DFT results

- monoclinic hafnium oxide (P2₁/c), La–Li complex (La(Hf)–Liᵢ): HSE06 net spin magnetic moment ms at defect charge +2 2 μB, net spin magnetic moment ms at defect charge +1 1 μB, net spin magnetic moment ms at defect charge 0 0 μB
- α-quartz silica, S–Na complex (S(O)–Naᵢ): HSE06 (remark: S_O–Na_i(+3) may not be converged; the host may rearrange around S_O–Na_i(+3)) net spin magnetic moment ms at defect charge +3 0 μB
- monoclinic HZO (Pc), Sc–vacancy complex (Sc(Hf)–V(O)), compositionally ordered alloy: HSE06 net spin magnetic moment ms at defect charge +2 1 μB, net spin magnetic moment ms at defect charge +1 0 μB, net spin magnetic moment ms at defect charge 0 1 μB, net spin magnetic moment ms at defect charge -1 0 μB, net spin magnetic moment ms at defect charge -2 1 μB, net spin magnetic moment ms at defect charge -3 0 μB
- silicon-I, Sn–H complex (Sn(Si)–Hᵢ): HSE06 net spin magnetic moment ms at defect charge +1 0 μB, net spin magnetic moment ms at defect charge -1 0 μB
- wurtzite GaN (P63mc), Mg on Ga's site next to P on N's site: HSE06 (remark: Mg_Ga–P_N can rearrange into a lower defect) net spin magnetic moment ms at defect charge 0 1 μB, net spin magnetic moment ms at defect charge -1 0 μB
- beta-gallium oxide (C2/m), Al–Si complex (Al(Ga)–Si(Ga)): HSE06 net spin magnetic moment ms at defect charge +1 0 μB